DFT (r2SCAN) predicts that Bi<sub>6</sub>TeO<sub>12</sub> (R-3) has a rigidity modulus of 26 GPa and a Young's modulus of 69 GPa.
DFT (r2SCAN) predicts that ZrO(SeO<sub>3</sub>) (Pnma) has a rigidity modulus of 36 GPa and a Young's modulus of 90 GPa.
DFT (r2SCAN) gives PbSbTe<sub>3</sub> (Cm) a rigidity modulus of 13 GPa and a Young's modulus of 35 GPa.
DFT (r2SCAN) gives ReRuB4 (P-6m2) a rigidity modulus of 253 GPa and a Young's modulus of 606 GPa.
r2SCAN+rVV10 gives defect chalcopyrite zinc gallium selenide a rigidity modulus of 29 GPa and a Young's modulus of 71 GPa.
r2SCAN+rVV10 gives ZnSiSe<sub>3</sub> (I-42d) a rigidity modulus of 23 GPa and a Young's modulus of 59 GPa.
r2SCAN+D4 gives molybdenum sulfide selenide (P-6m2) a rigidity modulus of 36 GPa and a Young's modulus of 87 GPa.
DFT (r2SCAN) gives Ba2Fe4OS5 (P21) a rigidity modulus of 16 GPa and a Young's modulus of 39 GPa.
DFT (r2SCAN) gives Li5Mg5Ga2 (C2/m) a rigidity modulus of 24 GPa and a Young's modulus of 58 GPa.
DFT (r2SCAN) gives RhSn<sub>3</sub> (Cmce) a rigidity modulus of 49 GPa and a Young's modulus of 125 GPa.
DFT (r2SCAN) predicts that Cu<sub>2</sub>ZnSiTeSe<sub>3</sub> (Cm) has a rigidity modulus of 30 GPa and a Young's modulus of 79 GPa.
DFT (r2SCAN) predicts that Mo2TcSi (P42/mmc) has a rigidity modulus of 127 GPa and a Young's modulus of 329 GPa.
DFT (r2SCAN) predicts that LaLu<sub>3</sub>Pd<sub>2</sub> (P4/mmm) has a rigidity modulus of 24 GPa and a Young's modulus of 63 GPa.
DFT (r2SCAN) predicts that Ca<sub>2</sub>Zr<sub>7</sub>O<sub>16</sub> (P-1) has a rigidity modulus of 72 GPa and a Young's modulus of 187 GPa.
DFT (r2SCAN) predicts that scandium oxyfluoride (Pmn2<sub>1</sub>) has a rigidity modulus of 77 GPa and a Young's modulus of 199 GPa.
r2SCAN+rVV10 gives Sr<sub>3</sub>Sn<sub>4</sub>S<sub>5</sub> (R-3m) a rigidity modulus of 20 GPa and a Young's modulus of 53 GPa.
r2SCAN+rVV10 gives K<sub>2</sub>NiTe<sub>2</sub> (Immm) a rigidity modulus of 10 GPa and a Young's modulus of 27 GPa.
DFT (r2SCAN) predicts that beta-WB (Cmcm) has a rigidity modulus of 209 GPa and a Young's modulus of 525 GPa. In experiments on it, the Young's modulus is 608 GPa (β, orthorhombic Bf CrB-type).
r2SCAN+rVV10 predicts that ZnBe3Se4 (P3m1) has a rigidity modulus of 46 GPa and a Young's modulus of 115 GPa.
r2SCAN+rVV10 predicts that Mg<sub>3</sub>Sn<sub>6</sub>As<sub>8</sub> (P4<sub>3</sub>32) has a rigidity modulus of 21 GPa and a Young's modulus of 53 GPa.
DFT (r2SCAN) gives Zr3CuSi3As3 (P4/nmm) a rigidity modulus of 83 GPa and a Young's modulus of 206 GPa.
r2SCAN+U+rVV10 gives AlTiCl<sub>6</sub> (P-31m) a rigidity modulus of 8 GPa and a Young's modulus of 20 GPa.
DFT (r2SCAN) predicts that CuGaSi<sub>2</sub>As<sub>4</sub> (I-4) has a rigidity modulus of 51 GPa and a Young's modulus of 127 GPa.
DFT (r2SCAN) gives HgTaO<sub>3</sub> (P-4n2) a rigidity modulus of 74 GPa and a Young's modulus of 187 GPa.